formula & system & functional & remark & net growth per cycle of molybdenum at a deposition temperature of 100 °C [atoms/nm²] & net growth per cycle of molybdenum at a deposition temperature of 200 °C [atoms/nm²] & net growth per cycle of molybdenum at a deposition temperature of 300 °C [atoms/nm²] & net growth per cycle of molybdenum at a deposition temperature of 400 °C [atoms/nm²] \\
\hline
Mo deposition on an Mo(110) substrate by thermal ALD with sequential exposures to MoO$_2$Cl$_2$ and then CH$_3$CH$_2$OH & doses: 10 Pa for 2 s then 100 Pa for 10 s, with 5 s purges & a mean-field microkinetic model on RPBE//rev-vdW-DF2 (worse than guessing on published processes) & this model missed its lab check; saturation is unsure, as dense layers rebuild the surface; no growth of Mo; that may be false, as this functional puts deposition too far uphill & 0.00 & 0.00 & 0.00 & 0.00 \\